Calculated properties

With PBEsol ΔSCF on r2SCAN+rVV10 geometries, we obtain for a surface W atom (bonded to 10 W, and to F of the adsorbate; 0.1 Å above the adsorbate-free surface's top heavy atom; one of 2 alike) beside adsorbed atomic F on clean W(110) (surface concentration Γ = 0.88 nm⁻²) (remark: its lab check passed, but had no case like this) a core-level W 4f7/2 binding energy (from the Fermi level, calibrated to one measured line) of 31.43 eV and a core-level W 4f7/2 binding-energy shift (relative to the substrate's own line) of 0.04 eV.